Calculated properties

With DFT-r2SCAN, we obtain for AuGdOS (Cmme) a formation enthalpy of -2.14 eV/atom.